Computed values

We ran r2SCAN+rVV10 with HSE06 band edges on a Na(110) (Im$\bar{3}$m) contact to Zn$_{2}$SnO$_{4}$(010) (Imma) [spinel (110)] (remark: this method failed a lab check: a barrier's change between two metals on one substrate) and found that its n-SBH is 0.11 eV and its p-SBH is 2.71 eV.

When GaN/Al0.125Ga0.875N on GaN(0001) is calculated with HSE06 + spin-orbit coupling (remark: this method failed a lab check: barrier for holes), the ΔE$_{v}$ (first layer relative to the second layer) is 0.089 eV.

When the Zn$_{3}$Mo$_{2}$O$_{9}$(001) (P2$_{1}$/m)/Si$_{3}$N$_{4}$(10$\bar{1}$0) (P6$_{3}$/m) interface is calculated with r2SCAN+rVV10, the interfacial work of separation is 2.52 J m-2, the shortest film–substrate distance is 1.64 Å and the interface dipole is -0.90 eV.

When the Ga$_{2}$O$_{3}$(100) (C2/m)/AgAlSe$_{2}$(101) (I$\bar{4}$2d) interface is calculated with r2SCAN+rVV10 with HSE06 band edges, the ΔE$_{v}$ (film relative to the substrate) is -2.67 eV and the ΔE$_{c}$ (film relative to the substrate) is -0.82 eV.